transition-state theory with Eckart tunneling on r2SCAN-D4//ωB97X-D3(BJ) run on gas-phase reaction Hf(CH3)2Cp2 + cyclo[NHSiH2NHSiH2] → Hf(NHSiH2NHSiH2CH3)(CH3)Cp2, second reactant: a molecular model of a silazane ring of two Si; surface modeled: silicon nitride (remark: not checked against measurements; a structure keeps a stray imaginary mode) finished: log10 of the bimolecular rate constant in cm³/(molecule·s) at 100 °C (high-pressure limit) = -25.3, log10 of the bimolecular rate constant in cm³/(molecule·s) at 200 °C (high-pressure limit) = -23.6, log10 of the bimolecular rate constant in cm³/(molecule·s) at 300 °C (high-pressure limit) = -22.5, log10 of the bimolecular rate constant in cm³/(molecule·s) at 400 °C (high-pressure limit) = -21.7
transition-state theory with Eckart tunneling on PBE0-D3(BJ)//ωB97X-D3(BJ) run on protolytic elimination of HCl from SnCl4 + HCOOH to form Sn(HCOO)Cl3 in the gas phase (remark: the same calculation in ωB97M-V missed its lab check on rates) finished: log10 of the bimolecular rate constant in cm³/(molecule·s) at 100 °C (high-pressure limit) = -20.7, log10 of the bimolecular rate constant in cm³/(molecule·s) at 200 °C (high-pressure limit) = -19.3, log10 of the bimolecular rate constant in cm³/(molecule·s) at 300 °C (high-pressure limit) = -18.3, log10 of the bimolecular rate constant in cm³/(molecule·s) at 400 °C (high-pressure limit) = -17.6
transition-state theory with Eckart tunneling on ωB97M-V//ωB97X-D3(BJ) (ωB97X-V for some structures) run on gas-phase reaction MoOCl4 + SiF(OH)(OSiH3)2 → Mo(OSiF(OSiH3)2)(OH)Cl4, second reactant: a molecular model of a silanol beside a fluoride; surface modeled: silica (remark: not checked against measurements) finished: log10 of the bimolecular rate constant in cm³/(molecule·s) at 100 °C (high-pressure limit) = -30.8, log10 of the bimolecular rate constant in cm³/(molecule·s) at 200 °C (high-pressure limit) = -27.9, log10 of the bimolecular rate constant in cm³/(molecule·s) at 300 °C (high-pressure limit) = -26.0, log10 of the bimolecular rate constant in cm³/(molecule·s) at 400 °C (high-pressure limit) = -24.6
transition-state theory with Eckart tunneling on ωB97M-V//ωB97X-D3(BJ) run on gas-phase ligand exchange Mo(CH2CHCH2)Cp(CO)2 + Al(CH3)3 → Mo(CH2CHCH2)(CH3)(CO)2 + Al(CH3)2Cp (remark: not checked against measurements) finished: log10 of the bimolecular rate constant in cm³/(molecule·s) at 100 °C (high-pressure limit) = -38.4, log10 of the bimolecular rate constant in cm³/(molecule·s) at 200 °C (high-pressure limit) = -32.9, log10 of the bimolecular rate constant in cm³/(molecule·s) at 300 °C (high-pressure limit) = -29.8, log10 of the bimolecular rate constant in cm³/(molecule·s) at 400 °C (high-pressure limit) = -27.6
transition-state theory with Eckart tunneling on r2SCAN-D4//ωB97X-D3(BJ) run on gas-phase reaction HCl + Si(OH)3(Si(OH)3) → SiH(OH)3 + SiCl(OH)3, second reactant: a molecular model of an oxygen vacancy, which is an Si-Si bond; surface modeled: silica (remark: not checked against measurements) finished: log10 of the bimolecular rate constant in cm³/(molecule·s) at 100 °C (high-pressure limit) = -20.6, log10 of the bimolecular rate constant in cm³/(molecule·s) at 200 °C (high-pressure limit) = -19.2, log10 of the bimolecular rate constant in cm³/(molecule·s) at 300 °C (high-pressure limit) = -18.2, log10 of the bimolecular rate constant in cm³/(molecule·s) at 400 °C (high-pressure limit) = -17.5
transition-state theory with Eckart tunneling on ωB97M-V//ωB97X-D3(BJ) run on gas-phase silylation Cu(iPr-amd) + Si2H6 → Cu(SiH3) + SiH3N(C(CH3)(NCH(CH3)2))(CH(CH3)2), iPr-amd: N,N'-diisopropylacetamidinate (remark: not checked against measurements; overstated, as the saddle lies below the reactants) finished: log10 of the bimolecular rate constant in cm³/(molecule·s) at 100 °C (high-pressure limit) = -10.7, log10 of the bimolecular rate constant in cm³/(molecule·s) at 200 °C (high-pressure limit) = -11.7, log10 of the bimolecular rate constant in cm³/(molecule·s) at 300 °C (high-pressure limit) = -12.4, log10 of the bimolecular rate constant in cm³/(molecule·s) at 400 °C (high-pressure limit) = -12.8
transition-state theory with Eckart tunneling on PBE0-D3(BJ)//ωB97X-D3(BJ) run on the gas-phase reaction SiCl3(CH2CH2CH3) + B(OH)(OSiH3)2 → SiCl2(CH2CH2CH3)(OB(OSiH3)2) + HCl, second reactant: a molecular model of boron's hydroxyl; surface modeled: silica (remark: not checked against measurements; part of the path wasn't followed, so the barrier may be higher) finished: log10 of the bimolecular rate constant in cm³/(molecule·s) at 100 °C (high-pressure limit) = -29.2, log10 of the bimolecular rate constant in cm³/(molecule·s) at 200 °C (high-pressure limit) = -26.5, log10 of the bimolecular rate constant in cm³/(molecule·s) at 300 °C (high-pressure limit) = -24.7, log10 of the bimolecular rate constant in cm³/(molecule·s) at 400 °C (high-pressure limit) = -23.5
transition-state theory with Eckart tunneling on CCSD(T)//ωB97X-D3(BJ) run on the gas-phase ligand exchange WO2Cl2 + AlH3 → WH(O)2Cl + AlH2Cl (remark: not checked against measurements; in ωB97M-V at 300 °C it's limited by collisions, so only an upper bound; overstated, as the saddle lies below the reactants; its basis overbinds saddles with such heavy atoms, so the barrier is probably too low) finished: log10 of the bimolecular rate constant in cm³/(molecule·s) at 100 °C (high-pressure limit) = -9.4, log10 of the bimolecular rate constant in cm³/(molecule·s) at 200 °C (high-pressure limit) = -9.3, log10 of the bimolecular rate constant in cm³/(molecule·s) at 300 °C (high-pressure limit) = -9.3, log10 of the bimolecular rate constant in cm³/(molecule·s) at 400 °C (high-pressure limit) = -9.3
transition-state theory with Eckart tunneling on ωB97M-V//ωB97X-D3(BJ) run on gas-phase protolysis Ru(EtCp)(dmpd) + HCl → Ru(dmpd)Cl + EtCpH, EtCpH: 1-ethylcyclopentadiene, dmpd: 2,4-dimethylpentadienyl (remark: this method missed its lab check on rates) finished: log10 of the bimolecular rate constant in cm³/(molecule·s) at 100 °C (high-pressure limit) = -30.4, log10 of the bimolecular rate constant in cm³/(molecule·s) at 200 °C (high-pressure limit) = -26.9, log10 of the bimolecular rate constant in cm³/(molecule·s) at 300 °C (high-pressure limit) = -24.6, log10 of the bimolecular rate constant in cm³/(molecule·s) at 400 °C (high-pressure limit) = -22.9
transition-state theory with Eckart tunneling on PW6B95-D3(BJ)//ωB97X-D3(BJ) run on ZrCl4 + SiH2Cl2 → ZrHCl3 + SiHCl3 (gas-phase ligand exchange) (remark: not checked against measurements; a lower saddle may exist) finished: log10 of the bimolecular rate constant in cm³/(molecule·s) at 100 °C (high-pressure limit) = -27.4, log10 of the bimolecular rate constant in cm³/(molecule·s) at 200 °C (high-pressure limit) = -24.8, log10 of the bimolecular rate constant in cm³/(molecule·s) at 300 °C (high-pressure limit) = -23.0, log10 of the bimolecular rate constant in cm³/(molecule·s) at 400 °C (high-pressure limit) = -21.7
transition-state theory with Eckart tunneling on PW6B95-D3(BJ)//ωB97X-D3(BJ) run on gas-phase reaction CH3C(O)OH + Si(OCH3)(OSiH3)3 → Si(OH)(OSiH3)3 + CH3OC(CH3)O, second reactant: a molecular model of a methoxy group; surface modeled: silica (remark: not checked against measurements) finished: log10 of the bimolecular rate constant in cm³/(molecule·s) at 100 °C (high-pressure limit) = -50.4, log10 of the bimolecular rate constant in cm³/(molecule·s) at 200 °C (high-pressure limit) = -43.2, log10 of the bimolecular rate constant in cm³/(molecule·s) at 300 °C (high-pressure limit) = -38.5, log10 of the bimolecular rate constant in cm³/(molecule·s) at 400 °C (high-pressure limit) = -35.1
transition-state theory with Eckart tunneling on CCSD(T)//ωB97X-D3(BJ) run on gas-phase reaction CH3CH2OH + Si(NH2)4 → NH3 + Si(NH2)3(OCH2CH3), second reactant: a molecular model of an amino group; surface modeled: silicon nitride (remark: not checked against measurements) finished: log10 of the bimolecular rate constant in cm³/(molecule·s) at 100 °C (high-pressure limit) = -24.4, log10 of the bimolecular rate constant in cm³/(molecule·s) at 200 °C (high-pressure limit) = -22.4, log10 of the bimolecular rate constant in cm³/(molecule·s) at 300 °C (high-pressure limit) = -21.1, log10 of the bimolecular rate constant in cm³/(molecule·s) at 400 °C (high-pressure limit) = -20.1
transition-state theory with Eckart tunneling on PBE0-D3(BJ)//ωB97X-D3(BJ) run on the gas-phase protolysis RhCp(CO)2 + CH3OH → Rh(CH3O)(CO)2 + CpH (remark: the same calculation in ωB97M-V missed its lab check on rates) finished: log10 of the bimolecular rate constant in cm³/(molecule·s) at 100 °C (high-pressure limit) = -32.8, log10 of the bimolecular rate constant in cm³/(molecule·s) at 200 °C (high-pressure limit) = -27.6, log10 of the bimolecular rate constant in cm³/(molecule·s) at 300 °C (high-pressure limit) = -24.3, log10 of the bimolecular rate constant in cm³/(molecule·s) at 400 °C (high-pressure limit) = -22.4
transition-state theory with Eckart tunneling on ωB97M-V//ωB97X-D3(BJ) run on gas-phase abstraction Ru(cymene)(chd) + H → Ru(cyclo[C(CH(CH2)(CH3))CHCHC(CH3)CHCH])(chd) + H2, chd: 1,3-cyclohexadiene, cymene: p-cymene (remark: not checked against measurements) finished: log10 of the bimolecular rate constant in cm³/(molecule·s) at 100 °C (high-pressure limit) = -16.2, log10 of the bimolecular rate constant in cm³/(molecule·s) at 200 °C (high-pressure limit) = -15.1, log10 of the bimolecular rate constant in cm³/(molecule·s) at 300 °C (high-pressure limit) = -14.4, log10 of the bimolecular rate constant in cm³/(molecule·s) at 400 °C (high-pressure limit) = -13.8
transition-state theory with Eckart tunneling on PBE0-D3(BJ)//ωB97X-D3(BJ) run on the gas-phase silylation Si(CH3)3(N(CH3)2) + SiH4 → CH3Si(CH3)2SiH3 + HN(CH3)2 (remark: not checked against measurements) finished: log10 of the bimolecular rate constant in cm³/(molecule·s) at 100 °C (high-pressure limit) = -38.0, log10 of the bimolecular rate constant in cm³/(molecule·s) at 200 °C (high-pressure limit) = -32.8, log10 of the bimolecular rate constant in cm³/(molecule·s) at 300 °C (high-pressure limit) = -29.4, log10 of the bimolecular rate constant in cm³/(molecule·s) at 400 °C (high-pressure limit) = -27.0
transition-state theory with Eckart tunneling on PW6B95-D3(BJ)//ωB97X-D3(BJ) run on gas-phase silyl group transfer between Zn(C2H5)2 and Si2H6 producing Zn(C2H5)(SiH3) and SiH3CH2CH3 (remark: not checked against measurements) finished: log10 of the bimolecular rate constant in cm³/(molecule·s) at 100 °C (high-pressure limit) = -33.2, log10 of the bimolecular rate constant in cm³/(molecule·s) at 200 °C (high-pressure limit) = -29.3, log10 of the bimolecular rate constant in cm³/(molecule·s) at 300 °C (high-pressure limit) = -26.8, log10 of the bimolecular rate constant in cm³/(molecule·s) at 400 °C (high-pressure limit) = -25.0